According to r2SCAN meta-GGA, the (B(Si) + N(Si)) complex in diamond cubic silicon in Fd-3m (net charge 0 e) (remark: such values missed their lab check; one k-point can split like atoms by about 0.3 eV; the frozen core may make Si's shifts 10 to 20% too large) has an initial-state contribution to the Si 2p XPS binding-energy shift from the pristine crystal, averaged over 3 atoms 2.7 Å from the defect centre of 0.87 eV, an initial-state contribution to the Si 2p XPS binding-energy shift from the pristine crystal, averaged over 3 atoms 2.8 Å from the defect centre of -0.05 eV, an initial-state contribution to the Si 2p XPS binding-energy shift from the pristine crystal, averaged over 5 atoms 3.9 Å from the defect centre of 0.11 eV, an average initial-state Si 2p core-level shift (CLS, binding-energy scale) from pristine bulk for 3 atoms in the shell 4.9 Å from the defect center, lower in value of the shell's 2 environments of -0.10 eV and a mean Si 2p BE shift vs. defect-free bulk in the initial-state approximation (3 atoms 4.9 Å from the defect centre, higher-valued of 2 groups at this distance) of 0.01 eV.